r2SCAN gives an In atom (with a share of the trapped electrons; neighbours O at 2.11, 2.16, 2.16 and 2.20 Å; nearest metal Zn at 2.58 Å; 2.67 Å from the defect) at interstitial H (charge -1; as a hydroxyl; nearest metals Ga at 2.5 Å, In at 2.6 Å, In at 2.7 Å, Zn at 2.8 Å and In at 2.8 Å) in amorphous In-Ga-Zn-O (In:Ga:Zn = 3:1:1) (remark: a learned potential made the glass; it may ionize in a larger cell; metals trap two of the electrons, and in HSE06 such forms are almost never as stable as charge +1) a change in s-orbital occupation in the atomic sphere relative to the same atom in the defect-free structure of 0.14. r2SCAN predicts that an In atom (with a share of the trapped electrons; neighbours O at 2.12, 2.23, 2.33, 2.47 and 2.53 Å; nearest metal In at 3.02 Å; 4.18 Å from the defect) at interstitial H (charge -1; as a hydroxyl; nearest metals Zn at 2.4 Å, Zn at 2.5 Å, Ga at 2.9 Å, Ga at 3.2 Å and In at 3.3 Å) in amorphous In-Ga-Zn-O (In:Ga:Zn = 3:1:2) (remark: a learned potential made the glass; it may ionize in a larger cell; metals trap two of the electrons, and in HSE06 such forms are almost never as stable as charge +1; includes a lasting rearrangement of the glass) has a change in s-orbital occupation in the atomic sphere relative to the same atom in the defect-free structure of 0.13. r2SCAN gives an In atom (with a share of the trapped electrons; neighbours O at 2.10, 2.21, 2.24, 2.29 and 2.37 Å; nearest metal Ga at 3.10 Å; 2.06 Å from the defect) at an O vacancy (charge 0; the missing O was bonded to 2 In and 1 Ga; nearest metals In at 1.9 Å, In at 2.1 Å, Ga at 2.2 Å, In at 3.6 Å and In at 3.6 Å) in amorphous InGaO_x (In/Ga = 2/1) (remark: a learned potential made the glass; it may ionize in a larger cell) a change in s-orbital occupation in the atomic sphere relative to the same atom in the defect-free structure of 0.07. r2SCAN predicts that a Zn atom (with a share of the trapped electrons; neighbours O at 1.96, 1.99 and 2.02 Å; nearest metal Zn at 2.49 Å; 4.01 Å from the defect) at interstitial H (charge -1; as a hydroxyl; nearest metals Zn at 2.5 Å, Zn at 2.6 Å, Zn at 2.6 Å, In at 2.7 Å and In at 2.7 Å) in amorphous In-Zn oxide (In:Zn = 1:2) (remark: a learned potential made the glass; it may ionize in a larger cell; metals trap two of the electrons, and in HSE06 such forms are almost never as stable as charge +1; includes a lasting rearrangement of the glass) has a change in s-orbital occupation in the atomic sphere relative to the same atom in the defect-free structure of 0.07. r2SCAN predicts that an In atom (with a share of the trapped electrons; neighbours O at 2.19, 2.19, 2.25 and 2.29 Å; nearest metal In at 2.85 Å; 1.97 Å from the defect) at an O vacancy holding one H (charge -1; as H on metal; the missing O was bonded to 2 In and 2 Zn; nearest metals In at 2.0 Å, Zn at 2.0 Å, In at 2.1 Å, Zn at 2.3 Å and Ga at 3.4 Å) in amorphous In-Ga-Zn-O (In:Ga:Zn = 2:1:2) (remark: a learned potential made the glass; it may ionize in a larger cell; metals trap two of the electrons, and in HSE06 such forms are almost never as stable as charge +1) has a change in s-orbital occupation in the atomic sphere relative to the same atom in the defect-free structure of 0.16. r2SCAN gives a Ga atom (with a share of the trapped electrons; neighbours O at 1.84, 1.89 and 1.94 Å; nearest metal In at 2.74 Å; 1.8 Å from the defect) at an O vacancy (charge 0; the missing O was bonded to 2 In and 1 Ga; nearest metals In at 1.8 Å, Ga at 1.8 Å, In at 2.5 Å, Ga at 3.6 Å and Ga at 3.6 Å) in amorphous InGaO_x (In/Ga = 1/2) (remark: a learned potential made the glass) a change in s-orbital occupation in the atomic sphere relative to the same atom in the defect-free structure of 0.07. r2SCAN predicts that an In atom (with a share of the trapped electrons; neighbours O at 2.06, 2.24, 2.24 and 2.38 Å; nearest metal In at 3.19 Å; 3.72 Å from the defect) at interstitial H (charge -1; as a hydroxyl; nearest metals In at 2.6 Å, In at 2.7 Å, In at 2.7 Å, In at 2.8 Å and In at 2.9 Å) in non-crystalline In2O3 (remark: a learned potential made the glass; it may ionize in a larger cell; metals trap two of the electrons, and in HSE06 such forms are almost never as stable as charge +1; includes a lasting rearrangement of the glass) has a change in s-orbital occupation in the atomic sphere relative to the same atom in the defect-free structure of 0.15. r2SCAN gives an In atom (with a share of the trapped electrons; neighbours O at 2.10, 2.19, 2.23 and 2.28 Å; nearest metal Ga at 2.62 Å; 4.56 Å from the defect) at interstitial H (charge -1; as a hydroxyl; nearest metals Ga at 2.5 Å, Ga at 2.5 Å, Ga at 2.6 Å, Ga at 2.6 Å and Ga at 3.0 Å) in amorphous InGaO_x (In/Ga = 1/5) (remark: a learned potential made the glass; metals trap two of the electrons, and in HSE06 such forms are almost never as stable as charge +1) a change in s-orbital occupation in the atomic sphere relative to the same atom in the defect-free structure of 0.07.